DFT results

When KLiBi2O6 (R32) is calculated with PW91, the calculated band gap is 0.28 eV.

We ran r²SCAN+D3(BJ) on berndtite (tin(IV) sulfide) (P-3m1) and found that its calculated band gap is 1.54 eV. Experiment gives it a band gap of 2.1 eV (n-type).

We ran HSE06@PBE on SnSi3O8 (C2) and found that its calculated band gap is 5.43 eV.

We ran AM05 on Ti3Bi (P63/mmc) (+1% biaxial strain in the (0001) plane) and found that its calculated band gap is 0.00 eV. In the lab, unstrained Ti3Bi (phase not stated) shows a band gap of 0 eV (a metal, no gap).

We ran r²SCAN0 on Hf2TiO6 (Immm) (at 8 GPa) and found that its calculated band gap is 4.41 eV.

We ran DFT-PBEsol on TiNbSi4 (F222) (+1.5% biaxial strain in (100), no Poisson relaxation) and found that its calculated band gap is 0.00 eV.

When RbHgF3 (Pm-3m) (under biaxial strain of +3% in the (001) plane) is calculated with GW (G0W0@LDA), the calculated band gap is 2.40 eV.

We ran GLLB-SC on a sheet of BiSbSeTe2 (+4.5% uniaxial strain in its plane, at right angles to a shortest lattice vector, other dimensions held) and found that its calculated band gap is 0.86 eV.

When Sc4InN5 (C2/m) (uniaxial strain ∥ [001]: +1.6%) is calculated with DFT (LDA), the calculated band gap is 0.59 eV.

We ran DFT-PBEsol on Ta2MoN3 (P-6m2) and found that its calculated band gap is 0.00 eV.

We ran DFT-PBEsol on GeHf2N4 (I-42d) and found that its calculated band gap is 1.70 eV.

We ran DFT-PBE on ZrWCB (R3m) and found that its calculated band gap is 0.00 eV.

We ran HSEsol on Ga4Te2SeS (P3m1) (P3m1 ordering, 0% unlike pairs) and found that its calculated band gap is 1.09 eV.

We ran HSE06@PBE on Mo4SSe7 (Pm) (+0.75% biaxial strain in the (001) plane) and found that its calculated band gap is 1.23 eV.

When ScInGaN3 (P3m1) (ε = +2.25% along [1-100], all other strain components zero) is calculated with GW (G0W0@PBE), the calculated band gap is 1.16 eV.

When In2GaAlO6 (Cm) is calculated with HSE06@PBE, the calculated band gap is 3.32 eV.